DFT results

According to SevenNet-0 (machine-learned potential), HfGeO<sub>4</sub> (Cmmm) has a ΔH<sub>f</sub> of -2.56 eV/atom.
According to WC, ordered In<sub>0.8</sub>Ga<sub>0.2</sub>P<sub>0.6</sub>Sb<sub>0.4</sub> (Imm2) (remark: doubtful: it includes the strain energy of another functional's geometry) has a ΔH<sub>f</sub> of -0.12 eV/atom.
At the DFT (PBEsol) level, Ba<sub>4</sub>Te<sub>3</sub>O (Pm-3m) shows a ΔH<sub>f</sub> of -1.67 eV/atom.
At the PET-OMat-S (machine-learned potential) level, Al<sub>3</sub>P<sub>2</sub>As (Imm2) shows a ΔH<sub>f</sub> of -0.58 eV/atom.
At the optB86b-vdW level, PdAuNiSn2 (P3m1) shows a ΔH<sub>f</sub> of -0.26 eV/atom.
According to OFR2, intermetallic VWTaRu (F-43m) has a ΔH<sub>f</sub> of -0.06 eV/atom.
According to DFT (PBEsol), B<sub>2</sub>CSe (I-42d) has a ΔH<sub>f</sub> of 0.04 eV/atom.
According to r²SCAN+rVV10, AuInGe<sub>2</sub>O<sub>6</sub> (R3) has a ΔH<sub>f</sub> of -1.28 eV/atom.
According to DFT (PBEsol), sodium lithium iron oxide (NaLi<sub>2</sub>Fe<sub>3</sub>O<sub>6</sub>) (C2/m) (remark: doubtful) has a ΔH<sub>f</sub> of -1.54 eV/atom.
According to MACE-MPA-0+D3(BJ) (machine-learned potential), K<sub>5</sub>AuO<sub>2</sub>Se (P4/mmm) has a ΔH<sub>f</sub> of -1.19 eV/atom.
According to r²SCAN+D3(BJ), cesium rubidium silver fluoride (CsRb<sub>2</sub>AgF<sub>4</sub>) (Imm2) has a ΔH<sub>f</sub> of -2.43 eV/atom.
According to HSE06 hybrid DFT, lead zinc telluride (PbZn<sub>3</sub>Te<sub>4</sub>) (P-43m) has a ΔH<sub>f</sub> of -0.43 eV/atom.
At the vdW-DF-C09 level, bismuth gold fluoride (BiAuF<sub>6</sub>) (Fm-3m) (remark: doubtful: it includes the strain energy of another functional's geometry) shows a ΔH<sub>f</sub> of -1.54 eV/atom.
At the DFT-LDA level, ordered IrNiGe<sub>0.5</sub>Si<sub>0.5</sub> (P4mm) (remark: doubtful: it includes the strain energy of another functional's geometry) shows a ΔH<sub>f</sub> of -0.35 eV/atom.
At the r2SCAN meta-GGA level, Ca2GeSe4 (Ama2) shows a ΔH<sub>f</sub> of -1.42 eV/atom.
At the r2SCAN meta-GGA level, intermetallic NiAgSn<sub>8</sub> (C222) shows a ΔH<sub>f</sub> of 0.07 eV/atom.